First-principles data

[DFT (r2SCAN)] La₁₂Ni₆Al in Im-3: volume = 27.8 Å³ per atom
[DFT (r2SCAN)] LaAl₁₁(321) in I4₁/amd: surface energy = 0.93 J/m²
[PBE0] Pb₈Ge₇WF₄₈ in P-1 (remark: the magnetic order is undecided): largest atomic moment = 0.92 μB, magnetisation = 0.02 T
[DFT (r2SCAN)] TiV3C in Pnma, (100) surface: work function = 4.02 eV